{"formula": "AgMg(110) on a HfO₂(1̄11) (baddeleyite type) substrate", "xc": "r2SCAN+rVV10", "remark": "this method failed a lab check: a work of adhesion's change between two substrates", "reversible work per unit area to separate the interface into two free surfaces [J/m2]": 0.92, "work of adhesion (limited to the metal's work of cohesion) [J/m2]": 0.92, "contact angle θ [deg]": 99}
{"formula": "stack of two BiTeI monolayers", "xc": "r2SCAN+rVV10", "energy per unit area required to separate the layers [J/m2]": 0.226, "interlayer shear stiffness [GPa/nm]": 10.7, "vertical separation Δz from the lower layer's top atom to the upper layer's bottom atom [Å]": 3.269}
{"formula": "interface between NiSi₂ and Ga₂AsSb(110)", "xc": "r2SCAN meta-GGA", "interfacial energy [J/m2]": 0.81}
{"formula": "film of cubic LaTe(100) on hexagonal Nb₂GaC(0001)", "xc": "r2SCAN+rVV10", "work per unit area to separate the interface into two free surfaces [J/m2]": 2.13, "d_min (film–substrate) [Å]": 2.72, "Φ(LaTe) − Φ(Nb₂GaC) [eV]": -1.89}
{"formula": "Ti on diamond(001)", "xc": "r2SCAN with HSE06 band edges", "remark": "this method failed its lab check", "electron injection barrier [eV]": 3.64, "hole injection barrier [eV]": 1.66}
{"formula": "P213 CoSi(110) on Pm-3m Cu3Au(110)", "xc": "r2SCAN+rVV10", "work per unit area to separate the interface into two free surfaces [J/m2]": 2.89, "d_min (film–substrate) [Å]": 2.26, "Φ(CoSi) − Φ(Cu₃Au) [eV]": 0.55}
{"formula": "film of orthorhombic Cd₂GeAs₄(100) on hexagonal ZnS(101̄0) [4H polytype]", "xc": "r2SCAN+rVV10", "work per unit area to separate the interface into two free surfaces [J/m2]": 1.00, "d_min (film–substrate) [Å]": 2.44, "interfacial dipole shift [eV]": -0.32}
{"formula": "interface between Ru₂Si and GaP(100)", "xc": "r2SCAN with HSE06 band edges", "remark": "this method failed a lab check: a barrier's change between two contacts on one III–V crystal; this method failed a lab check: a barrier's change between two nitrides or other such compounds on Si or Ge", "electron injection barrier [eV]": 1.30, "hole injection barrier [eV]": 0.94}
{"formula": "Si dopant on the interfacial Ga site of the ZrB₂(0001)/GaN(0001) contact", "case": "at a coverage of 2.85 × 10¹⁴ atoms cm⁻²", "xc": "r2SCAN meta-GGA", "remark": "the reference site may not be converged; a lone dopant may differ; an idealized interface; this method failed its lab check on Si and Ge", "bulk-to-interface segregation energy ΔE_seg (GaN bulk reference) [eV]": -1.34}
{"formula": "Pnma SrCaSi(100) on Fd-3m Si(111)", "xc": "r2SCAN+rVV10 with HSE06 band edges", "valence-band offset (SrCaSi minus Si) [eV]": -0.16, "conduction-band offset (SrCaSi minus Si) [eV]": -0.43}
{"formula": "Sc(0001) on a MnP-type NiGe(011) substrate", "xc": "r2SCAN+rVV10", "remark": "this method failed its lab check", "reversible work per unit area to separate the interface into two free surfaces [J/m2]": 3.80, "work of adhesion (limited to the metal's work of cohesion) [J/m2]": 3.00, "contact angle θ [deg]": 0}
{"formula": "interface between TiCr₂ and AlGaSb₂(001)", "xc": "r2SCAN meta-GGA", "interfacial energy [J/m2]": 0.43}
{"formula": "cubic AlSb(110)/cubic CdSe(110) interface, coincidence cell 2", "xc": "r2SCAN+rVV10 with dielectric-dependent hybrid r2SCAN band edges", "remark": "this method missed its lab check", "valence-band offset (AlSb minus CdSe) [eV]": 1.30, "conduction-band offset (AlSb minus CdSe) [eV]": 1.23}
{"formula": "R-3m CuInO2(01-12) on R-3 ZnPdF6(12-32)", "xc": "r2SCAN+rVV10 with HSE06 band edges", "valence-band offset (CuInO₂ minus ZnPdF₆) [eV]": 2.36, "conduction-band offset (CuInO₂ minus ZnPdF₆) [eV]": 0.14}
{"formula": "film of fcc Au(111) on rhombohedral RbLuSe₂(101̄4)", "xc": "r2SCAN+rVV10", "remark": "this method failed a lab check: work of separation", "work per unit area to separate the interface into two free surfaces [J/m2]": 0.82}
{"formula": "Fd-3m ZrW2(111) on P42/mnm MgF2(101)", "xc": "r2SCAN+rVV10", "remark": "this method failed a lab check: work of separation", "work per unit area to separate the interface into two free surfaces [J/m2]": 1.09}